DFT results

Ag3AsS4 (space group I-42m, No. 121), (1 0 0) slab, film thickness 8.4 Å; r2SCAN; conduction band minimum below the vacuum level 5.02 eV
Cu2Pt9Ta (space group P4/mmm, No. 123), Mo replacing Ta (Mo_{Ta}), on 1 of 4 sublattice sites; r2SCAN; energy of substitution 2.04 eV